DFT results

1. bare Mo(110), reaction [CH3O3S]* + MoCl5 → Cl* + [CH3O3S]MoCl4* at a full inhibitor layer of methanesulfonic acid (bound by MeSO3H → CH3SO3* + ½ H2; 5.9 per nm²), less one molecule per cell,, 1.54 nm² cell: r2SCAN+rVV10 (remark: not checked against measurements; the reference layer relaxed to a lower form) reaction energy to the adsorbed products, relative to the separated reactants -1.96 eV
2. amorphous Si3N4 with 4.3×10¹⁴ cm⁻² NH2 and 4.3×10¹⁴ cm⁻² NH, reaction N-H* + RuCpEt(CO)2 → N-Ru(C5H5)(CO)2* + C2H6 (RuCpEt(CO)2 = dicarbonyl(cyclopentadienyl)(ethyl)ruthenium), 1.16 nm² cell: ωB97M-V//r2SCAN+rVV10 (remark: not checked against measurements; its edge-sharing tetrahedra may be unusually reactive; one patch of a glass that a learned potential made; the slab has a lower form) reaction energy to the adsorbed products, relative to the separated reactants 0.90 eV, reaction energy including product desorption, relative to the separated reactants 1.34 eV, overall reaction energy, separated reactants to separated products (annealed surface) 0.83 eV, E_des of the gaseous product 0.44 eV
3. Al2O3 with an amorphous structure, reaction Al-O + H2 → Al-H + H-O of one molecule with one Al-O bond, at one 1.83 Å bond picked as typical, with the attacked Al bonded to 5 O, and the leaving O to 3 Al at angles of 98° and 107° to the bond: r2SCAN on r2SCAN+rVV10 geometries (remark: the same calculation in r2SCAN+rVV10 missed its lab check on reaction energies; a learned potential made the glass; other bonds change too; the search is unsure in glasses with a metal) Δ_rE relative to the infinitely separated molecule and glass, negative if exoergic 1.72 eV
4. CH3CC(O)CHC* fragmentation step giving CH3C* + CCHCO* on an Ru(0001) slab: r2SCAN+rVV10//rev-vdW-DF2 (remark: not checked against measurements) reaction energy relative to isolated adsorbed species, without coadsorbate interactions -0.89 eV
5. TaI4(ads) → TaI3(ads) + I(ads) on Si-terminated TaSi2(10-12): optB88-vdW//rev-vdW-DF2 (remark: this method puts whole depositions too far uphill; the surface itself rearranges) reaction energy relative to isolated adsorbed species, without coadsorbate interactions -0.58 eV
6. surface reaction CH2CHCH2_ads → CH2CH_ads + CH2_ads at the Co/Si-terminated (100) surface of CoSi: rev-vdW-DF2 (remark: not checked against measurements) reaction energy relative to isolated adsorbed species, without coadsorbate interactions 0.40 eV
7. amorphous SiOCN network in which 11% of the atoms are hydrogen (simulation cell Si40O40N18C10H14), reaction Si-C + HF → Si-F + H-C of one molecule with one Si-C bond, at one 1.86 Å bond picked as typical, with the attacked Si bonded to 2 O, 1 N and 1 C, and the leaving C to 2 H and 2 Si at angles of 109°, 110° and 112° to the bond: PBE0-D3(BJ) on r2SCAN+rVV10 geometries (remark: the same calculation in r2SCAN+rVV10 missed its lab check on reaction energies; the glass is a bond-switching model) Δ_rE relative to the infinitely separated molecule and glass, negative if exoergic -0.51 eV
8. transfer of one H atom from adsorbed C6H6 to the Ir(211) surface to leave adsorbed cyclo[CCHCHCHCHCH]: r2SCAN+rVV10//rev-vdW-DF2 (remark: not checked against measurements) reaction energy relative to isolated adsorbed species, without coadsorbate interactions -0.08 eV
9. Si(100)-2×1 fully covered by H–Si–Si–OH dimers with the same orientation along the row, reaction Si-H* + SiMe3(NMe2) → Si-SiMe3* + HNMe2 (SiMe3(NMe2) = (dimethylamino)trimethylsilane), 1.18 nm² cell: HSE06-D3(BJ)//r2SCAN+rVV10 (remark: not checked against measurements) reaction energy to the adsorbed products, relative to the separated reactants -0.47 eV, reaction energy including product desorption, relative to the separated reactants -0.15 eV, E_des of the gaseous product 0.32 eV
10. reaction TiCpCl3* → Ti(cyclo[CCHCHCHCH])Cl3* + H* on Si-terminated C49-TiSi2(021) (axes a < c < b): optB88-vdW//rev-vdW-DF2 (remark: this method puts whole depositions too far uphill) reaction energy relative to isolated adsorbed species, without coadsorbate interactions -0.83 eV
11. TiN(111) with NH adsorbed at full coverage in the would-be N positions of the next layer, reaction N-H* + SiMe3(NMe2) → N-SiMe3* + HNMe2 (SiMe3(NMe2) = (dimethylamino)trimethylsilane), 0.93 nm² cell: r2SCAN+rVV10 (remark: not checked against measurements) reaction energy to the adsorbed products, relative to the separated reactants -0.83 eV, reaction energy including product desorption, relative to the separated reactants -0.36 eV, E_des of the gaseous product 0.47 eV
12. hydroxylated Y2O3 (bixbyite) (111), 3.1 bridging OH/nm^2, reaction OH* + MeSO3H → O3SMe* + H2O (surface group's replacement), 1.94 nm² cell: HSE06-D3(BJ)//r2SCAN+rVV10 (remark: not checked against measurements; the product isn't quite the equation's) E_rxn (separated products vs. separated reactants) -1.76 eV, reaction energy excluding product desorption (separated reactants to adsorbed products) -2.80 eV, desorption energy of the gas-phase product 1.04 eV